Relaxed structures from a DFT study of these cases:
- an S vacancy with added F near the interface of h-BN on monolayer MoS2
- an S vacancy near the interface of h-BN on monolayer MoS2

They can include metastable forms and reference structures, such as a clean host or a free molecule. Learned potentials proposed many of the starting structures, and made any amorphous part.

A periodic cell (B126FMo26N126S52, charge -1), relaxed in r2SCAN+rVV10:
331
Lattice="11.4384 0 0 0 19.8119 0 0 0 16.3476" pbc="T T T"
S 10.254 0.591 1.464
S 7.181 1.353 1.468
S 4.091 2.13 1.474
S 1.018 2.881 1.484
S 9.375 3.635 1.473
S 6.294 4.402 1.492
S 3.219 5.164 1.499
S 0.153 5.925 1.484
S 8.484 6.693 1.484
S 5.411 7.447 1.503
S 2.342 8.208 1.501
S 10.698 8.971 1.497
S 7.61 9.735 1.5
S 4.535 10.492 1.502
S 1.459 11.251 1.499
S 9.815 12.016 1.499
S 6.735 12.775 1.499
S 3.656 13.532 1.495
S 0.575 14.291 1.491
S 8.933 15.058 1.493
S 5.86 15.817 1.49
S 2.777 16.576 1.48
S 11.129 17.332 1.469
S 8.058 18.108 1.481
S 4.982 18.861 1.466
S 1.91 19.643 1.463
Mo 8.498 0.08 3.028
Mo 5.408 0.839 3.007
Mo 2.336 1.606 3.031
Mo 10.696 2.364 3.032
Mo 7.618 3.126 3.036
Mo 4.539 3.89 3.048
Mo 1.458 4.649 3.048
Mo 9.819 5.421 3.019
Mo 8.934 8.463 3.049
Mo 4.097 15.315 3.044
Mo 1.016 16.076 3.035
Mo 9.375 16.843 3.039
Mo 6.299 17.604 3.037
Mo 3.219 18.364 3.024
Mo 0.145 19.121 3.001
Mo 6.735 6.174 3.052
Mo 3.656 6.937 3.059
Mo 0.58 7.699 3.05
Mo 5.854 9.223 3.059
Mo 2.777 9.984 3.058
Mo 11.137 10.747 3.054
Mo 8.055 11.509 3.056
Mo 4.975 12.269 3.055
Mo 1.896 13.03 3.051
Mo 10.255 13.794 3.05
Mo 7.176 14.555 3.051
S 10.285 0.558 4.557
S 7.143 1.336 4.561
S 4.1 2.101 4.589
S 1.012 2.864 4.599
S 9.386 3.661 4.569
S 6.303 4.387 4.608
S 3.216 5.151 4.61
S 0.131 5.914 4.598
S 8.503 6.675 4.599
S 5.417 7.441 4.614
S 2.335 8.205 4.613
S 10.697 8.966 4.607
S 7.617 9.73 4.611
S 4.535 10.494 4.614
S 1.457 11.256 4.611
S 9.817 12.02 4.609
S 6.735 12.781 4.61
S 3.655 13.543 4.606
S 0.577 14.308 4.602
S 8.937 15.071 4.604
S 5.856 15.831 4.601
S 2.775 16.594 4.59
S 11.138 17.361 4.584
S 8.059 18.122 4.596
S 4.976 18.882 4.582
S 1.893 19.634 4.576
F 8.939 1.819 6.332
B 8.944 1.787 7.813
N 3.767 7.915 7.938
B 4.039 9.328 7.921
B 1.586 9.798 7.93
N 5.401 9.8 7.939
N 2.948 10.271 7.897
N 0.497 10.742 7.939
B 5.673 11.214 7.923
B 3.221 11.687 7.894
N 7.035 11.684 7.942
B 0.77 12.157 7.916
N 4.583 12.158 7.897
N 2.132 12.63 7.899
B 9.758 12.628 7.936
B 7.307 13.1 7.929
N 11.12 13.1 7.921
B 4.856 13.574 7.922
N 8.669 13.57 7.926
B 2.405 14.047 7.932
N 6.217 14.043 7.931
N 3.767 14.517 7.948
B 11.393 14.518 7.937
B 8.942 14.988 7.942
N 10.305 15.457 7.949
N 3.773 1.31 8.05
B 4.044 2.727 8.04
N 2.954 3.671 8.009
B 3.224 5.084 7.985
B 0.772 5.553 8.024
N 4.584 5.559 7.992
N 2.134 6.03 7.974
N 11.12 6.499 8.037
B 4.857 6.97 7.978
B 2.405 7.441 7.953
N 6.218 7.445 8.013
B 11.39 7.909 8.008
N 1.314 8.385 7.962
B 8.941 8.381 8.043
B 6.491 8.855 7.992
N 10.302 8.856 8.026
N 7.852 9.328 8.021
B 10.574 10.268 7.98
B 8.124 10.74 7.98
N 9.485 11.213 7.972
N 1.317 14.989 7.956
B 6.49 15.461 7.967
B 4.039 15.934 7.995
N 7.852 15.928 7.969
B 1.589 16.408 7.999
N 5.4 16.401 8.008
N 2.951 16.876 8.027
B 10.576 16.877 8
N 0.501 17.347 8.017
B 8.126 17.347 8.028
B 5.676 17.82 8.046
N 9.488 17.81 8.047
B 3.225 18.295 8.048
B 0.768 18.77 8.045
B 4.869 0.37 8.059
B 2.411 0.84 8.061
N 6.223 0.838 8.082
B 11.391 1.322 8.118
N 1.327 1.783 8.085
B 6.503 2.263 8.123
B 1.592 3.197 8.052
N 5.398 3.202 8.077
B 10.581 3.655 8.124
N 0.507 4.145 8.072
B 8.118 4.129 8.138
B 5.675 4.613 8.055
N 9.487 4.611 8.098
N 7.032 5.091 8.098
B 9.757 6.016 8.068
B 7.307 6.497 8.062
N 8.67 6.971 8.07
N 7.034 18.282 8.072
N 4.586 18.762 8.059
N 2.136 19.234 8.057
B 9.749 19.239 8.097
B 7.324 19.705 8.109
N 11.122 19.707 8.071
N 8.668 0.344 8.159
N 10.328 2.26 8.184
N 7.837 2.74 8.196
N 2.408 7.439 11.248
B 3.77 7.909 11.243
N 11.396 7.911 11.246
B 1.319 8.381 11.238
N 8.945 8.383 11.244
N 6.493 8.854 11.238
B 10.306 8.853 11.237
N 4.042 9.325 11.23
B 7.856 9.325 11.234
N 1.592 9.797 11.226
B 5.405 9.796 11.228
B 2.953 10.269 11.223
N 10.579 10.27 11.226
B 0.502 10.741 11.222
N 8.128 10.741 11.226
N 5.677 11.212 11.222
B 9.49 11.213 11.223
N 3.226 11.684 11.218
B 7.039 11.684 11.222
N 0.775 12.156 11.219
B 4.588 12.156 11.218
B 2.136 12.628 11.217
N 9.762 12.628 11.223
N 7.311 13.099 11.224
B 11.124 13.1 11.222
N 4.86 13.571 11.221
B 8.673 13.572 11.226
N 2.409 14.042 11.22
B 6.222 14.044 11.226
B 3.77 14.515 11.222
N 11.396 14.514 11.229
B 1.319 14.987 11.227
N 8.945 14.986 11.238
N 6.494 15.458 11.238
B 10.306 15.459 11.24
N 4.043 15.929 11.233
B 7.855 15.931 11.247
N 1.591 16.401 11.239
B 5.404 16.403 11.242
B 2.953 16.874 11.239
N 4.858 0.362 11.285
B 8.672 0.365 11.294
N 2.407 0.834 11.285
B 6.221 0.835 11.295
B 3.769 1.306 11.284
N 11.395 1.305 11.307
B 1.316 1.777 11.292
N 8.944 1.778 11.324
N 6.492 2.249 11.312
B 10.303 2.248 11.299
N 4.041 2.721 11.294
B 7.856 2.719 11.3
N 1.59 3.193 11.296
B 5.404 3.191 11.296
B 2.952 3.663 11.286
N 10.578 3.665 11.309
B 0.5 4.135 11.291
N 8.127 4.137 11.309
N 5.676 4.608 11.292
B 9.489 4.606 11.295
N 3.225 5.08 11.277
B 7.039 5.078 11.288
B 4.587 5.55 11.273
N 0.774 5.552 11.278
B 2.135 6.022 11.265
N 9.761 6.024 11.279
N 7.31 6.496 11.272
B 11.123 6.494 11.265
N 4.859 6.967 11.257
B 8.672 6.966 11.263
B 6.221 7.437 11.253
N 10.578 16.872 11.259
B 0.501 17.346 11.254
N 8.127 17.344 11.27
N 5.676 17.816 11.262
B 9.489 17.819 11.273
N 3.225 18.287 11.256
B 7.038 18.29 11.274
N 0.774 18.759 11.274
B 4.587 18.76 11.264
B 2.135 19.232 11.268
N 9.761 19.231 11.298
N 7.309 19.703 11.3
B 11.122 19.704 11.289
N 8.672 6.964 14.439
B 8.944 8.378 14.43
N 10.305 8.851 14.434
N 7.854 9.322 14.439
N 2.953 16.87 14.425
B 3.225 18.286 14.428
N 4.586 18.757 14.44
N 2.135 19.228 14.446
B 4.858 0.36 14.486
B 2.408 0.831 14.489
N 6.219 0.831 14.532
N 3.769 1.302 14.498
B 11.395 1.303 14.547
N 1.319 1.774 14.532
B 4.042 2.717 14.54
B 1.59 3.19 14.549
B 10.578 3.663 14.549
N 0.501 4.135 14.548
B 8.128 4.134 14.538
B 5.677 4.605 14.544
N 9.489 4.607 14.521
N 7.039 5.078 14.519
B 0.773 5.55 14.523
N 4.587 5.549 14.548
N 2.135 6.021 14.541
B 9.761 6.021 14.473
B 7.311 6.492 14.476
N 11.122 6.493 14.476
B 4.86 6.964 14.525
B 2.407 7.436 14.53
N 6.221 7.435 14.483
N 3.77 7.907 14.536
B 11.394 7.907 14.467
N 1.317 8.379 14.504
B 6.494 8.85 14.475
B 4.042 9.322 14.534
B 1.589 9.794 14.519
N 5.404 9.793 14.513
N 2.952 10.266 14.547
B 10.577 10.265 14.467
N 0.5 10.737 14.504
B 8.126 10.736 14.468
B 5.676 11.208 14.52
N 9.488 11.208 14.472
B 3.224 11.681 14.545
N 7.037 11.68 14.502
B 0.773 12.152 14.522
N 4.587 12.153 14.541
N 2.135 12.625 14.536
B 9.76 12.623 14.508
B 7.309 13.096 14.518
N 11.122 13.096 14.519
B 4.858 13.569 14.518
N 8.671 13.567 14.525
B 2.408 14.041 14.505
N 6.22 14.04 14.518
N 3.769 14.513 14.491
B 11.395 14.512 14.514
N 1.319 14.984 14.489
B 8.944 14.983 14.531
B 6.492 15.456 14.504
N 10.306 15.455 14.525
B 4.042 15.928 14.455
N 7.854 15.927 14.527
B 1.591 16.399 14.458
N 5.403 16.399 14.463
B 10.579 16.87 14.515
N 0.502 17.341 14.474
B 8.126 17.343 14.529
B 5.675 17.815 14.468
N 9.489 17.813 14.54
N 7.036 18.285 14.513
B 0.775 18.757 14.48
B 7.309 19.7 14.54
N 11.124 19.699 14.532
N 8.671 0.359 14.576
B 8.944 1.775 14.578
B 6.493 2.247 14.555
N 10.306 2.247 14.577
N 7.855 2.719 14.575
N 5.403 3.19 14.556
N 2.952 3.662 14.556
B 3.225 5.077 14.555
B 9.761 19.229 14.55

A periodic cell (B126FMo26N126S52, charge -1), relaxed in r2SCAN+rVV10:
331
Lattice="11.4384 0 0 0 19.8119 0 0 0 16.3476" pbc="T T T"
S 9.77 0.741 1.468
S 6.68 1.516 1.473
S 3.607 2.268 1.481
S 0.526 3.024 1.47
S 8.883 3.79 1.489
S 5.809 4.552 1.496
S 2.743 5.314 1.479
S 11.072 6.082 1.48
S 8 6.835 1.5
S 4.932 7.597 1.498
S 1.849 8.36 1.494
S 10.199 9.124 1.497
S 7.123 9.881 1.501
S 4.048 10.641 1.498
S 0.965 11.405 1.498
S 9.323 12.165 1.5
S 6.245 12.921 1.496
S 3.164 13.681 1.492
S 0.084 14.447 1.495
S 8.448 15.206 1.492
S 5.366 15.964 1.482
S 2.279 16.72 1.472
S 10.646 17.496 1.483
S 7.57 18.248 1.468
S 4.497 19.03 1.464
S 1.404 19.79 1.465
Mo 7.998 0.227 3.008
Mo 4.925 0.994 3.031
Mo 1.846 1.754 3.03
Mo 10.207 2.515 3.034
Mo 7.128 3.278 3.046
Mo 4.047 4.038 3.045
Mo 0.97 4.811 3.013
Mo 9.324 5.562 3.048
Mo 3.169 7.087 3.046
Mo 0.085 7.851 3.046
Mo 6.685 14.703 3.046
Mo 3.604 15.464 3.038
Mo 0.525 16.231 3.042
Mo 8.888 16.992 3.039
Mo 5.808 17.752 3.026
Mo 2.733 18.51 3.004
Mo 11.086 19.28 3.03
Mo 6.245 6.325 3.056
Mo 8.443 8.611 3.056
Mo 5.366 9.373 3.056
Mo 2.287 10.135 3.053
Mo 10.643 10.898 3.055
Mo 7.564 11.658 3.056
Mo 4.485 12.419 3.052
Mo 1.405 13.182 3.052
Mo 9.764 13.943 3.053
S 9.733 0.727 4.562
S 6.689 1.491 4.588
S 3.601 2.254 4.597
S 0.537 3.055 4.564
S 8.893 3.776 4.605
S 5.805 4.54 4.607
S 2.72 5.303 4.594
S 11.092 6.063 4.595
S 8.006 6.828 4.611
S 4.923 7.592 4.611
S 1.847 8.353 4.604
S 10.206 9.117 4.609
S 7.123 9.881 4.613
S 4.046 10.643 4.61
S 0.968 11.407 4.609
S 9.324 12.169 4.611
S 6.244 12.93 4.608
S 3.166 13.695 4.604
S 0.087 14.459 4.605
S 8.445 15.219 4.603
S 5.363 15.982 4.593
S 2.288 16.749 4.587
S 10.648 17.511 4.598
S 7.565 18.271 4.583
S 4.481 19.023 4.578
S 1.433 19.762 4.559
F 0.097 1.249 6.331
B 0.107 1.256 7.812
B 5.007 6.917 7.949
N 6.369 7.391 7.937
B 6.642 8.804 7.923
B 4.188 9.274 7.932
N 8.004 9.276 7.944
N 5.551 9.748 7.9
N 3.099 10.218 7.943
B 8.275 10.69 7.928
B 5.823 11.162 7.893
N 9.637 11.16 7.95
B 3.372 11.633 7.918
N 7.186 11.634 7.896
B 0.922 12.104 7.943
N 4.734 12.106 7.896
N 2.284 12.576 7.924
B 9.909 12.576 7.933
N 11.271 13.046 7.932
B 7.458 13.05 7.918
B 5.007 13.523 7.926
N 8.819 13.519 7.929
B 2.557 13.994 7.936
N 6.369 13.993 7.939
B 0.105 14.464 7.945
B 6.646 2.202 8.04
B 4.194 2.673 8.048
N 5.556 3.147 8.007
B 8.277 4.088 8.046
B 5.826 4.559 7.98
B 3.374 5.029 8.014
N 7.187 5.035 7.985
N 4.737 5.506 7.967
N 2.284 5.975 8.027
B 7.46 6.446 7.974
N 8.821 6.921 8.009
B 2.554 7.386 8.004
B 0.105 7.857 8.041
N 3.916 7.862 7.96
N 1.466 8.332 8.026
B 9.093 8.332 7.993
N 10.454 8.804 8.025
B 1.738 9.745 7.986
B 10.726 10.216 7.987
N 0.649 10.689 7.981
N 3.919 14.466 7.951
N 1.468 14.933 7.951
B 9.092 14.937 7.966
B 6.641 15.411 7.989
N 10.454 15.403 7.972
B 4.191 15.884 7.996
N 8.002 15.877 8.005
B 1.74 16.353 8.005
N 5.554 16.352 8.023
N 3.103 16.823 8.019
B 10.728 16.822 8.036
B 8.278 17.296 8.05
B 5.827 17.771 8.05
B 5.013 0.316 8.065
N 8.826 0.314 8.088
B 2.554 0.798 8.117
N 6.375 0.786 8.054
N 3.929 1.258 8.086
B 9.106 1.738 8.119
N 8 2.678 8.072
B 1.744 3.131 8.11
N 3.109 3.621 8.061
B 10.721 3.604 8.122
N 0.651 4.087 8.081
N 9.634 4.567 8.084
B 0.921 5.493 8.054
B 9.91 5.973 8.052
N 11.272 6.447 8.06
N 0.652 17.285 8.058
N 9.636 17.758 8.082
B 3.37 18.246 8.05
N 7.188 18.238 8.064
B 0.912 18.714 8.112
N 4.738 18.711 8.061
N 2.286 19.183 8.079
B 9.926 19.18 8.124
B 7.471 19.658 8.065
N 1.491 1.736 8.172
N 10.44 2.216 8.181
N 11.27 19.63 8.183
N 5.012 6.922 11.244
B 8.825 6.92 11.25
N 2.561 7.394 11.243
B 6.374 7.392 11.239
N 0.11 7.866 11.241
B 3.922 7.864 11.235
B 1.472 8.336 11.234
N 9.097 8.337 11.235
N 6.646 8.809 11.228
B 10.459 8.808 11.231
N 4.195 9.281 11.225
B 8.008 9.28 11.226
N 1.744 9.753 11.225
B 5.557 9.752 11.222
B 3.106 10.224 11.221
N 10.731 10.224 11.224
B 0.655 10.696 11.222
N 8.28 10.696 11.221
N 5.829 11.167 11.218
B 9.642 11.168 11.222
N 3.378 11.639 11.219
B 7.191 11.639 11.219
N 0.927 12.111 11.224
B 4.74 12.111 11.218
B 2.289 12.583 11.223
N 9.915 12.583 11.226
N 7.463 13.054 11.223
B 11.276 13.055 11.229
N 5.012 13.526 11.223
B 8.825 13.527 11.228
N 2.561 13.998 11.232
B 6.374 13.998 11.225
N 0.11 14.469 11.242
B 3.923 14.47 11.23
B 1.472 14.943 11.244
N 9.097 14.941 11.242
N 6.646 15.412 11.236
N 4.195 15.884 11.242
B 8.008 15.886 11.246
B 5.556 16.357 11.242
N 5.011 0.317 11.283
B 8.825 0.318 11.295
N 2.56 0.789 11.305
B 6.373 0.789 11.282
N 0.109 1.261 11.323
B 3.92 1.26 11.289
B 1.468 1.732 11.297
N 9.096 1.733 11.309
N 6.645 2.204 11.29
B 10.46 2.203 11.298
N 4.194 2.676 11.291
B 8.008 2.675 11.292
N 1.743 3.149 11.305
B 5.555 3.146 11.281
B 3.103 3.618 11.286
N 10.731 3.62 11.305
B 0.654 4.09 11.291
N 8.279 4.091 11.287
N 5.828 4.563 11.272
B 9.642 4.561 11.283
N 3.378 5.035 11.273
B 7.191 5.033 11.268
N 0.927 5.507 11.275
B 4.739 5.505 11.26
B 2.288 5.977 11.261
N 9.914 5.979 11.268
N 7.463 6.45 11.253
B 11.276 6.449 11.258
B 10.459 15.415 11.251
N 1.744 16.356 11.264
B 3.105 16.829 11.258
N 10.731 16.827 11.276
B 0.654 17.302 11.277
N 8.28 17.299 11.267
N 5.828 17.77 11.258
B 9.642 17.773 11.279
N 3.377 18.242 11.276
B 7.19 18.244 11.266
N 0.927 18.714 11.302
B 4.738 18.715 11.268
B 2.287 19.187 11.29
N 9.913 19.186 11.304
N 7.462 19.657 11.285
B 11.276 19.66 11.296
N 11.277 6.451 14.442
B 0.11 7.865 14.426
N 1.471 8.338 14.429
N 10.459 8.809 14.431
N 5.557 16.357 14.435
B 5.829 17.773 14.43
N 7.19 18.244 14.439
N 4.74 18.715 14.441
B 5.012 0.318 14.479
N 8.823 0.318 14.526
B 2.562 0.79 14.541
N 6.373 0.789 14.486
N 3.923 1.261 14.522
B 6.646 2.204 14.53
B 4.195 2.676 14.542
N 5.557 3.148 14.548
N 3.106 3.621 14.548
B 10.732 3.621 14.544
N 0.655 4.094 14.53
B 8.281 4.092 14.544
N 9.643 4.565 14.524
B 3.377 5.036 14.525
N 7.192 5.036 14.546
B 0.927 5.508 14.479
N 4.739 5.508 14.54
N 2.288 5.98 14.48
B 9.916 5.979 14.479
B 7.465 6.45 14.522
B 5.011 6.923 14.527
N 8.826 6.922 14.481
B 2.56 7.394 14.466
N 6.374 7.394 14.531
N 3.921 7.866 14.5
B 9.098 8.336 14.469
B 6.647 8.809 14.528
B 4.194 9.281 14.514
N 8.009 9.28 14.505
B 1.743 9.752 14.458
N 5.556 9.752 14.543
N 3.104 10.224 14.497
B 10.731 10.223 14.459
N 0.654 10.695 14.461
B 8.281 10.695 14.515
B 5.829 11.168 14.545
N 9.642 11.167 14.494
B 3.377 11.639 14.521
N 7.191 11.639 14.543
B 0.926 12.11 14.502
N 4.739 12.112 14.541
N 2.288 12.582 14.518
B 9.914 12.582 14.516
B 7.463 13.056 14.525
N 11.275 13.054 14.522
B 5.012 13.528 14.516
N 8.825 13.527 14.524
B 2.561 13.998 14.519
N 6.374 13.999 14.505
B 0.11 14.47 14.534
N 3.923 14.471 14.5
N 1.472 14.941 14.53
B 9.096 14.943 14.512
B 6.646 15.415 14.467
N 10.458 15.414 14.533
B 4.196 15.886 14.467
N 8.007 15.886 14.474
B 1.745 16.357 14.519
N 3.107 16.828 14.478
B 10.731 16.83 14.533
N 0.655 17.3 14.541
B 8.279 17.302 14.472
N 9.641 17.772 14.514
B 3.379 18.244 14.477
B 0.928 18.715 14.548
N 2.29 19.186 14.526
B 9.914 19.187 14.537
B 7.463 19.659 14.479
B 0.11 1.262 14.577
N 1.473 1.734 14.576
B 9.097 1.733 14.552
N 10.459 2.206 14.577
N 8.008 2.677 14.551
B 1.744 3.149 14.553
B 5.829 4.564 14.551
N 11.276 19.658 14.573

A periodic cell (B126FMo26N126S52, charge +1), relaxed in HSE06+D3(BJ):
331
Lattice="11.4384 0 0 0 19.8119 0 0 0 16.3476" pbc="T T T"
S 5.014 0.307 1.522
S 1.977 1.069 1.49
S 10.29 1.843 1.517
S 7.164 2.624 1.49
S 4.125 3.38 1.521
S 1.087 4.169 1.493
S 9.392 4.946 1.494
S 6.325 5.669 1.53
S 3.265 6.435 1.532
S 0.179 7.2 1.537
S 8.529 7.963 1.537
S 5.458 8.709 1.544
S 2.378 9.471 1.546
S 10.736 10.233 1.546
S 7.658 10.993 1.548
S 4.579 11.749 1.549
S 1.497 12.507 1.548
S 9.857 13.269 1.545
S 6.779 14.03 1.545
S 3.698 14.786 1.544
S 0.62 15.534 1.536
S 8.974 16.302 1.534
S 5.888 17.061 1.532
S 2.822 17.825 1.532
S 11.182 18.549 1.494
S 8.064 19.324 1.492
Mo 0.234 0.508 3.002
Mo 8.444 1.31 3.001
Mo 2.364 2.859 3.042
Mo 10.75 3.709 3.002
Mo 7.65 4.384 3.044
Mo 9.415 18.096 3.046
Mo 5.437 2.102 3.05
Mo 4.569 5.15 3.064
Mo 1.508 5.92 3.06
Mo 9.845 6.688 3.062
Mo 6.776 7.437 3.073
Mo 3.699 8.198 3.078
Mo 0.618 8.964 3.078
Mo 8.977 9.725 3.08
Mo 5.899 10.482 3.083
Mo 2.819 11.242 3.083
Mo 11.176 12.006 3.083
Mo 8.1 12.768 3.082
Mo 5.02 13.526 3.082
Mo 1.939 14.283 3.079
Mo 10.299 15.046 3.075
Mo 7.215 15.809 3.073
Mo 4.136 16.565 3.072
Mo 1.055 17.315 3.06
Mo 6.328 18.841 3.056
Mo 3.263 19.617 3.054
S 10.289 1.842 4.258
S 5.013 0.315 4.59
S 1.942 1.071 4.577
S 7.192 2.604 4.577
S 4.115 3.365 4.588
S 1.056 4.143 4.579
S 9.41 4.907 4.58
S 6.337 5.646 4.594
S 3.259 6.418 4.606
S 0.176 7.183 4.601
S 8.534 7.946 4.609
S 5.46 8.699 4.614
S 2.377 9.464 4.615
S 10.736 10.229 4.616
S 7.66 10.991 4.617
S 4.58 11.75 4.618
S 1.497 12.511 4.617
S 9.858 13.278 4.616
S 6.782 14.04 4.615
S 3.698 14.796 4.614
S 0.618 15.552 4.61
S 8.979 16.329 4.598
S 5.892 17.078 4.605
S 2.815 17.84 4.596
S 11.18 18.592 4.581
S 8.081 19.361 4.579
F 10.287 1.843 5.821
N 3.754 0.91 7.936
B 4.027 2.325 7.939
N 5.391 2.795 7.932
B 5.663 4.21 7.925
B 3.21 4.682 7.922
N 4.573 5.153 7.89
N 2.12 5.624 7.923
B 7.297 6.097 7.926
B 4.845 6.57 7.899
N 8.659 6.567 7.927
B 2.394 7.041 7.91
N 6.207 7.041 7.9
N 3.756 7.513 7.906
B 11.381 7.512 7.914
N 1.305 7.984 7.907
B 8.93 7.984 7.905
B 6.479 8.457 7.923
N 10.292 8.456 7.891
B 4.029 8.929 7.944
N 7.841 8.929 7.909
B 1.578 9.4 7.925
B 10.565 9.872 7.894
N 0.489 10.344 7.909
B 8.113 10.345 7.92
N 9.475 10.816 7.895
B 0.761 11.759 7.92
B 9.747 12.231 7.895
B 7.295 12.703 7.941
N 11.11 12.703 7.89
N 8.657 13.175 7.9
B 2.394 13.646 7.943
B 11.382 14.118 7.89
N 1.305 14.59 7.904
B 8.93 14.59 7.891
B 6.479 15.061 7.922
N 10.292 15.063 7.876
B 4.028 15.533 7.924
N 7.84 15.534 7.897
B 1.577 16.006 7.907
N 5.389 16.005 7.91
N 2.938 16.477 7.905
B 10.564 16.478 7.913
B 8.114 16.95 7.922
N 0.487 16.951 7.919
B 5.662 17.421 7.906
N 9.476 17.423 7.946
B 3.21 17.893 7.915
N 7.025 17.894 7.924
N 4.572 18.364 7.9
B 4.845 19.779 7.926
B 2.391 0.44 7.991
N 6.208 0.439 7.96
B 6.481 1.853 7.992
B 1.576 2.796 8.049
N 2.936 3.267 7.954
B 8.114 3.739 8.05
N 7.026 4.681 7.952
B 0.758 5.152 7.989
B 9.747 5.624 7.99
N 11.108 6.096 7.959
N 5.39 9.401 7.955
N 2.94 9.872 7.958
B 5.662 10.816 7.977
B 3.212 11.287 7.978
N 7.023 11.288 7.955
N 4.573 11.759 7.998
N 2.123 12.231 7.956
B 4.845 13.174 7.977
N 6.206 13.646 7.955
N 3.756 14.118 7.957
B 0.758 18.366 7.985
N 2.12 18.837 7.957
B 9.747 18.836 8.045
B 7.298 19.308 7.988
N 1.303 1.382 8.082
N 7.842 2.324 8.082
N 0.486 3.739 8.082
N 9.475 4.21 8.083
N 11.109 19.309 8.079
N 8.659 19.78 8.08
B 11.381 0.91 8.173
B 8.931 1.381 8.174
B 10.564 3.268 8.175
N 10.292 1.853 8.288
N 2.393 0.44 11.304
B 6.205 0.44 11.299
B 3.754 0.912 11.297
N 11.381 0.912 11.328
B 1.304 1.384 11.317
N 8.928 1.384 11.328
N 6.477 1.856 11.305
B 10.291 1.856 11.327
N 4.027 2.328 11.296
B 7.839 2.328 11.316
N 1.576 2.799 11.313
B 5.388 2.799 11.297
B 2.937 3.271 11.299
N 10.563 3.272 11.328
B 0.486 3.743 11.315
N 8.112 3.743 11.312
N 5.661 4.214 11.29
B 9.474 4.215 11.314
N 3.21 4.686 11.288
B 7.022 4.686 11.294
N 0.759 5.158 11.3
B 4.571 5.158 11.282
B 2.12 5.63 11.286
N 9.746 5.63 11.299
N 7.295 6.101 11.282
B 11.108 6.102 11.292
N 4.844 6.573 11.271
B 8.657 6.573 11.283
N 2.393 7.045 11.272
B 6.206 7.045 11.27
B 3.754 7.517 11.266
N 11.38 7.517 11.275
B 1.303 7.989 11.268
N 8.929 7.988 11.269
N 6.478 8.46 11.261
B 10.291 8.46 11.267
N 4.027 8.931 11.258
B 7.84 8.932 11.261
N 1.575 9.403 11.258
B 5.389 9.403 11.256
B 2.937 9.875 11.255
N 10.563 9.875 11.258
B 0.486 10.347 11.256
N 8.112 10.347 11.255
N 5.661 10.818 11.252
B 9.473 10.818 11.255
N 3.209 11.29 11.252
B 7.022 11.29 11.252
N 0.758 11.762 11.253
B 4.571 11.762 11.251
B 2.12 12.233 11.252
N 9.746 12.233 11.253
N 7.295 12.705 11.252
B 11.107 12.705 11.254
N 4.844 13.177 11.252
B 8.656 13.177 11.254
N 2.393 13.649 11.254
B 6.205 13.649 11.253
B 3.754 14.12 11.254
N 11.38 14.12 11.258
B 1.303 14.592 11.259
N 8.929 14.592 11.259
N 6.478 15.064 11.258
B 10.291 15.063 11.264
N 4.027 15.536 11.26
B 7.84 15.535 11.264
N 1.576 16.007 11.268
B 5.388 16.007 11.263
B 2.938 16.479 11.269
N 10.563 16.479 11.277
B 0.486 16.95 11.281
N 8.112 16.951 11.278
N 5.661 17.422 11.274
B 9.474 17.422 11.288
N 3.21 17.894 11.28
B 7.022 17.894 11.284
N 0.759 18.365 11.298
B 4.572 18.365 11.281
B 2.121 18.837 11.295
N 9.746 18.837 11.308
N 7.295 19.309 11.3
B 11.108 19.309 11.313
N 4.844 19.781 11.291
B 8.656 19.78 11.314
B 11.378 0.914 14.542
B 8.928 1.385 14.541
N 10.289 1.857 14.529
B 10.561 3.272 14.541
N 2.937 9.877 14.549
B 5.659 10.821 14.528
B 3.209 11.292 14.526
N 7.02 11.292 14.55
N 4.57 11.763 14.506
N 2.12 12.234 14.548
B 4.842 13.178 14.526
N 6.203 13.65 14.549
N 3.753 14.121 14.546
B 2.39 0.443 14.594
N 6.205 0.442 14.607
N 3.752 0.914 14.62
N 1.301 1.386 14.561
B 6.477 1.857 14.594
B 4.025 2.329 14.619
N 7.839 2.328 14.562
B 1.573 2.801 14.573
N 5.387 2.8 14.626
N 2.934 3.272 14.616
N 0.483 3.744 14.562
B 8.111 3.743 14.572
B 5.66 4.216 14.628
N 9.472 4.215 14.56
B 3.208 4.688 14.628
N 7.022 4.686 14.615
B 0.756 5.159 14.594
N 4.57 5.159 14.647
N 2.118 5.631 14.624
B 9.744 5.63 14.592
B 7.293 6.103 14.617
N 11.106 6.102 14.607
B 4.842 6.576 14.626
N 8.655 6.574 14.617
B 2.392 7.047 14.616
N 6.204 7.047 14.622
N 3.753 7.519 14.61
B 11.379 7.518 14.62
N 1.302 7.99 14.615
B 8.927 7.99 14.619
B 6.476 8.463 14.59
N 10.289 8.461 14.63
B 4.026 8.934 14.565
N 7.838 8.934 14.602
B 1.576 9.405 14.587
N 5.387 9.406 14.552
B 10.562 9.877 14.617
N 0.486 10.348 14.6
B 8.11 10.35 14.587
N 9.472 10.82 14.612
B 0.759 11.763 14.585
B 9.744 12.235 14.612
B 7.292 12.707 14.563
N 11.107 12.706 14.616
N 8.654 13.178 14.606
B 2.392 13.649 14.561
B 11.379 14.121 14.62
N 1.303 14.592 14.604
B 8.927 14.593 14.622
B 6.476 15.064 14.587
N 10.289 15.065 14.642
B 4.025 15.535 14.584
N 7.837 15.537 14.619
B 1.574 16.007 14.613
N 5.386 16.007 14.599
N 2.936 16.479 14.613
B 10.562 16.48 14.625
N 0.485 16.953 14.622
B 8.111 16.951 14.616
B 5.659 17.422 14.618
N 9.473 17.425 14.615
B 3.208 17.895 14.62
N 7.021 17.895 14.616
B 0.757 18.367 14.595
N 4.57 18.367 14.632
N 2.118 18.84 14.608
B 9.745 18.839 14.573
B 7.294 19.31 14.592
N 11.106 19.312 14.563
B 4.843 19.782 14.622
N 8.656 19.783 14.56
